First-principles data

crystal; symmetry; case; functional; remark; result
AuAl; P21/m, no. 11; C at a vacancy of Au near Au on Al's site, replacing one 2e Al atom whose nearest neighbor is Au at 2.59 Å, cell with β = 92°; PBEsol + defect scattering theory; "not checked against measurements; less reliable, as a host atom has left its site; may depend on the cell's size"; average residual resistivity per at.% over crystal directions, dilute limit 41.8 μΩ cm per at.%
CoSi2 (cobalt disilicide); Fm-3m, no. 225; one added atom of boron, on a Co site, having kicked out the Co atom; r2SCAN + defect scattering theory; "not checked against measurements; less reliable, as a host atom has left its site; probably only metastable against splitting into two defects"; specific residual resistivity (dilute limit) 17.3 μΩ cm per at.%
Al8Mo3; C2/m, no. 12; N–vacancy defect pair (N_i–V_Mo), Mo vacancy at the 4i site, β = 101°; RPBE + defect scattering theory; "not checked against measurements; only the initial slope, as a whole at.% may add far less; may not be converged with the cell's size"; average residual resistivity per at.% over crystal directions, dilute limit 4350 μΩ cm per at.%
IrAl; Pm-3m, no. 221; N–vacancy defect pair (N_i–V_Al); LAK + defect scattering theory; "not checked against measurements; only metastable, as the same atoms are lower as a pair"; specific residual resistivity (dilute limit) 41.3 μΩ cm per at.%